formula; case; theory; remark; core-level Ga 2p binding-energy shift (relative to its element's mean in the defect-free film) [eV]
InGaZnO4 in a low-density amorphous state at 5.24 g/cm³; "Ga atom (neighbours O at 1.85, 1.92, 1.99 and 2.00 Å; H at 1.65 Å; nearest metal In at 3.08 Å; 1.65 Å from the defect) at interstitial H (charge -1; as H on metal; nearest metals Ga at 1.6 Å, In at 2.0 Å, Ga at 2.9 Å, Ga at 3.1 Å and Ga at 3.1 Å)"; r²SCAN ΔSCF; "not checked against measurements; a learned potential made the glass; usually not the lowest form at this charge; without the cell's charged background, about 0.2 eV higher per unit of positive charge"; -0.14